Calculated properties

Bi3PTe6 (R3m) by DFT (LDA) (remark: doubtful: it includes the strain energy of another functional's geometry) → energy of formation -0.10 eV per atom
ZnIr2Ge (Fm-3m) by hybrid DFT (HSE06) (remark: doubtful: it includes the strain energy of another functional's geometry) → energy of formation -0.34 eV per atom
Fe6IrAl (R-3m) by DFT (r2SCAN) → energy of formation -0.16 eV per atom
Co8NiIr (P3m1) by PET-OMat-S (machine-learned potential) → energy of formation 0.03 eV per atom
Mn5Pt (C2/m) by DFT (PBEsol) (remark: doubtful) → energy of formation -0.10 eV per atom
Y2AuMg (Fm-3m) by rev-vdW-DF2 → energy of formation -0.44 eV per atom
Sr2IrPt3Tl4 (P-4m2) by DFT (r2SCAN) → energy of formation -0.34 eV per atom
Ba2ZnMoO6 (Fm-3m) by RPA@r²SCAN → energy of formation -2.57 eV per atom
Ti2AlC (R3m) by SevenNet-l3i5 (machine-learned potential) → energy of formation -0.74 eV per atom
Ir4Zn3Si (I4/mmm) by optB88-vdW → energy of formation -0.30 eV per atom
ordered Ta0.75Nb0.25 (Cmcm) by DFT (PBEsol) → energy of formation 0.00 eV per atom
Ti2Mo2Ru (I4/mmm) by DFT (LDA) (remark: doubtful: it includes the strain energy of another functional's geometry) → energy of formation -0.42 eV per atom
CuAgNiSn2 (P3m1) by MACE-MPA-0 (machine-learned potential) → energy of formation -0.04 eV per atom
CsNaHgBi (R3m) by DFT (r2SCAN) → energy of formation -0.33 eV per atom
C4H6N2S2Pb (Pmmn) by SevenNet-0+D3(BJ) (machine-learned potential) → energy of formation 0.00 eV per atom
V3BC3 (Imm2) by r²SCAN+SOC (remark: doubtful: it includes the strain energy of another functional's geometry) → energy of formation -0.06 eV per atom